Calculations on Sb on the Ge site in Zr<sub>5</sub>SnGe<sub>2</sub> in Fmmm (1 in 8) with r2SCAN meta-GGA yield a cell parameter a of 10.23 Å, a b lattice parameter of 10.26 Å, a lattice parameter c of 12.80 Å, a ⟨d⟩ from the doped site to its 9 NNs of 2.903 Å and a relative change in mean atomic volume of 1.114 %.
With HSE06 hybrid DFT, we obtain for the (100) surface plane of TiPtPdAu in I-4m2 (7.9 Å film) an E<sub>vac</sub> − E<sub>F</sub> of 4.67 eV.
Calculations on Pt substituting for Al (site 4 of 4) in kyanite (Al2SiO5) in P-1 (1 in 8) with PBEsol+SOC yield a total magnetization of the cell of 0.985 Bohr magnetons, a largest on-site spin moment of 0.597 Bohr magnetons and a max. abs. orbital moment on a single atom of 0.241 Bohr magnetons.
Calculations on Sc<sub>6</sub>TeO<sub>12</sub> in R-3 with HSE06 hybrid DFT yield a mean atomic volume of 11.3 Å3/atom.
Calculations on Pb substituting for Ca in SrCaInN in Cmcm (1 in 8) with DFT-LDA yield a density of states within about 0.4 eV of the Fermi energy of 0.334 states/eV per atom.
Calculations on neutral antisite Zn on the Cd sublattice (next to 3 S and 1 Te) in Cd<sub>2</sub>Zn<sub>2</sub>S<sub>3</sub>Te in Pm (32-atom cell, from the pure elements) with MACE-MPA-0 (machine-learned potential) yield a formation energy of -0.27 eV.
With HISS, we obtain for the (110) surface plane of TiCoNiZn in F-43m (4.1 Å film) (remark: doubtful: it includes the strain energy of another functional's geometry) a surface energy σ of 2.08 J/m².
Calculations on Pt substituting for Au in ZrAu in P4/mmm (1 in 16) with LDA (VWN) yield a density of states within about 0.4 eV of the Fermi energy of 1.006 states/eV per atom.
With r2SCAN meta-GGA, we obtain for GeSi5 in P2/c a mean atomic volume of 20.5 Å3/atom.
Calculations on H on the F site in strontium monofluorophosphate (SrPO<sub>3</sub>F) in P2<sub>1</sub>/c (1 in 4) with GW (G0W0 from r²SCAN) yield a computed maximum bandgap in the neighbourhood of the Fermi energy of 8.720 eV and a computed HOMO-LUMO gap of 8.720 eV.
With PBEsol+DMFT, we obtain for rhombohedral lanthanum iron oxide a computed energy band gap of 2.92 eV.
With r²SCAN+SOC, we obtain for In on the Ga site in Ba<sub>3</sub>Ga<sub>2</sub>Al<sub>3</sub> in P6<sub>3</sub>/mmc (1 in 8) a ΔE<sub>sub</sub> of 0.03 eV.
With optPBE-vdW, we obtain for Ti on the Zr site in Sc<sub>2</sub>ZrAl<sub>6</sub> in P6/mmm (1 in 6) a density of states within about 0.4 eV of the Fermi energy of 0.407 states/eV per atom.
Calculations on Mg<sub>2</sub>Zn<sub>3</sub>S<sub>4</sub>Se in I-4m2 with DFT (PBEsol) yield a mean atomic volume of 21.1 Å3/atom.
With PET-OMAD-S (machine-learned potential), we obtain for Ga on the Sn site (site 2 of 2) in TaPd<sub>12</sub>Sn<sub>3</sub> in P4/mmm (1 in 6) a ΔE<sub>sub</sub> of -0.09 eV.
Calculations on Ni<sub>6</sub>Zn<sub>2</sub>N in P4/mmm with r2SCAN meta-GGA yield a cell parameter a of 3.686 Å and a lattice parameter c of 7.030 Å.
Calculations on a neutral missing Sn atom in Nb<sub>2</sub>Sn in I4/mmm (27-atom cell, Nb-rich) with HSE06 hybrid DFT (remark: doubtful: it includes the strain energy of another functional's geometry) yield a formation energy of 3.30 eV.
Calculations on S on the Se site in Ba<sub>2</sub>Ag<sub>2</sub>SeTeF<sub>2</sub> in P4mm (1 in 4) with r2SCAN meta-GGA yield a ΔE<sub>sub</sub> of 0.06 eV.
Calculations on the (110) surface of Sc4Rh3Cu in P4/mmm (11.2 Å film) with HSE06 hybrid DFT (remark: doubtful: it includes the strain energy of another functional's geometry) yield a surface energy σ of 1.67 J/m².
With DFT (PBEsol), we obtain for the (010) surface plane of ZnVO<sub>3</sub> in Cmcm (10.2 Å film) a computed energy band gap of 0.40 eV.
With DFT (PBEsol), we obtain for Ba on the Sr site in SrCuZn<sub>3</sub> in C2/c (1 in 6) a ΔE<sub>sub</sub> of 0.26 eV.
With HSE06 hybrid DFT, we obtain for a neutral Pt-on-Ag antisite in MgPtPdAg in Pmmm (32-atom cell, from the pure elements) (remark: doubtful: it includes the strain energy of another functional's geometry) a formation energy of -0.24 eV.
Calculations on Sn<sub>3</sub>AsTe<sub>2</sub> in C2/m with HSE06 hybrid DFT yield a density of states within about 0.2 eV of the Fermi energy of 0.417 states/eV per atom.
With HSE06 hybrid DFT, we obtain for a two-dimensional crystal of PbGeI<sub>4</sub> in C2/m (4 layers) (remark: doubtful) a direction-averaged hole mass m<sub>h</sub> (harmonic mean) of 1.523 m_0.